simple cubic Po
functional: WC
ν_VRH: 0.396

V3Sn5Ge [C2]
functional: DFT (r2SCAN)
ν_VRH: 0.251
isotropic aggregate V_P: 4.829 km s⁻¹
isotropic aggregate V_S: 2.784 km s⁻¹
θ_D from elastic constants: 345.5 K

Cu6InO8 [Fm-3m]
functional: HSE12
ν_VRH: 0.376

cubic In3AlZn4Rh4Ir4 [P-43m, No. 215]
functional: DFT (r2SCAN)
ν_VRH: 0.311
isotropic aggregate V_P: 5.002 km s⁻¹
isotropic aggregate V_S: 2.621 km s⁻¹
θ_D from elastic constants: 356.9 K

pyrochlore iridate Ir2Y2O7
functional: DFT (PBEsol)
ν_VRH: 0.333
isotropic aggregate V_P: 6.126 km s⁻¹
isotropic aggregate V_S: 3.065 km s⁻¹
θ_D from elastic constants: 450.3 K

monoclinic Fe2TiZrH2 [C2/m, No. 12]
functional: DFT (r2SCAN)
ν_VRH: 0.311
isotropic aggregate V_P: 6.426 km s⁻¹
isotropic aggregate V_S: 3.363 km s⁻¹
θ_D from elastic constants: 515.6 K

cubic Co5Se8 [F-43m, No. 216]
functional: DFT (PBEsol)
ν_VRH: 0.301
isotropic aggregate V_P: 4.144 km s⁻¹
isotropic aggregate V_S: 2.212 km s⁻¹
θ_D from elastic constants: 284.1 K

A15 PdV3
functional: hybrid DFT (HSE06)
ν_VRH: 0.312
isotropic aggregate V_P: 6.634 km s⁻¹
isotropic aggregate V_S: 3.470 km s⁻¹
θ_D from elastic constants: 485.8 K

Ta2WMn [Fm-3m]
functional: DFT (PBEsol)
ν_VRH: 0.316

cubic CaRbH3 [Pm-3m, No. 221]
functional: DFT (r2SCAN)
ν_VRH: 0.185
isotropic aggregate V_P: 4.805 km s⁻¹
isotropic aggregate V_S: 2.988 km s⁻¹
θ_D from elastic constants: 371.1 K

cubic BiNiZr [F-43m, No. 216]
functional: DFT (r2SCAN)
ν_VRH: 0.327
isotropic aggregate V_P: 4.200 km s⁻¹
isotropic aggregate V_S: 2.128 km s⁻¹
θ_D from elastic constants: 260.5 K

cubic NiRhGe [F-43m, No. 216]
functional: DFT (PBEsol)
ν_VRH: 0.362
isotropic aggregate V_P: 5.385 km s⁻¹
isotropic aggregate V_S: 2.506 km s⁻¹
θ_D from elastic constants: 347.2 K